Within PBEsol+DMFT, trigonal RhPtNiAl3 [#156] ((0001) in-plane biaxial strain of -3%) is found to have a largest local d moment surviving at long times in the paramagnet of 0.089 μB, a largest instantaneous d-shell magnetic moment of 1.082 μB and a quasiparticle mass enhancement factor m*/mb of 1.134.
Within PBEsol+DMFT, K2NiF4-type Ba2RuO4 [#139] is found to have a largest local d moment surviving at long times in the paramagnet of 0.970 μB, a largest instantaneous d-shell magnetic moment of 1.767 μB and a quasiparticle mass enhancement factor m*/mb of 2.073.
monoclinic TiPt2S3Se3 [#8] was studied in PBEsol+DMFT, where its largest local d moment surviving at long times in the paramagnet equals 0.000 μB and its largest instantaneous d-shell magnetic moment equals 1.471 μB.
Li3VTe4 [P-43m] was studied in PBEsol+DMFT, where its largest local d moment surviving at long times in the paramagnet equals 0.000 μB and its largest instantaneous d-shell magnetic moment equals 1.788 μB.
Within PBEsol+DMFT, LaY2TiO [P4/mmm] is found to have a largest local d moment surviving at long times in the paramagnet of 0.746 μB, a largest instantaneous d-shell magnetic moment of 1.803 μB and a quasiparticle mass enhancement factor m*/mb of 1.360.
MgNbVO2F8 [Cm] (+1.2% uniaxial strain along [100]) was studied in PBEsol+DMFT, where its largest local d moment surviving at long times in the paramagnet equals 0.000 μB and its largest instantaneous d-shell magnetic moment equals 1.374 μB.
Ca2NiPt3 [R-3m] was studied in PBEsol+DMFT, where its largest local d moment surviving at long times in the paramagnet equals 0.167 μB, its largest instantaneous d-shell magnetic moment equals 1.004 μB and its quasiparticle mass enhancement factor m*/mb equals 1.273.
Within PBEsol+DMFT, orthorhombic MnIr2 [#65] is found to have a largest local d moment surviving at long times in the paramagnet of 2.572 μB and a largest instantaneous d-shell magnetic moment of 3.072 μB.
orthorhombic Sn2V2CGe3 [#25] (lattice fixed to that of Sn2Si2CGe3) was studied in PBEsol+DMFT, where its largest local d moment surviving at long times in the paramagnet equals 1.265 μB, its largest instantaneous d-shell magnetic moment equals 2.280 μB and its quasiparticle mass enhancement factor m*/mb equals 1.825.
Within PBEsol+DMFT, tetragonal Ti6CoCuRh4 [#139] is found to have a largest local d moment surviving at long times in the paramagnet of 0.683 μB, a largest instantaneous d-shell magnetic moment of 1.625 μB and a quasiparticle mass enhancement factor m*/mb of 1.407.
Within PBEsol+DMFT, hexagonal Nb2P3 [#187] is found to have a largest local d moment surviving at long times in the paramagnet of 0.120 μB, a largest instantaneous d-shell magnetic moment of 1.721 μB and a quasiparticle mass enhancement factor m*/mb of 1.095.
Within PBEsol+DMFT, hexagonal KNbS2 [#187] is found to have a largest local d moment surviving at long times in the paramagnet of 0.057 μB and a largest instantaneous d-shell magnetic moment of 1.658 μB.
hexagonal NbSnS2Se2 [#187] was studied in PBEsol+DMFT, where its largest local d moment surviving at long times in the paramagnet equals 0.283 μB, its largest instantaneous d-shell magnetic moment equals 1.700 μB and its quasiparticle mass enhancement factor m*/mb equals 1.161.
rhombohedral MoW2N3 [#155] was studied in PBEsol+DMFT, where its largest local d moment surviving at long times in the paramagnet equals 0.110 μB, its largest instantaneous d-shell magnetic moment equals 1.700 μB and its quasiparticle mass enhancement factor m*/mb equals 1.051.
NiPSe [Pmn21] was studied in PBEsol+DMFT, where its largest local d moment surviving at long times in the paramagnet equals 0.109 μB, its largest instantaneous d-shell magnetic moment equals 1.056 μB and its quasiparticle mass enhancement factor m*/mb equals 1.209.
trigonal HfTi3Si2C6 [#156] was studied in PBEsol+DMFT, where its largest local d moment surviving at long times in the paramagnet equals 0.000 μB and its largest instantaneous d-shell magnetic moment equals 1.466 μB.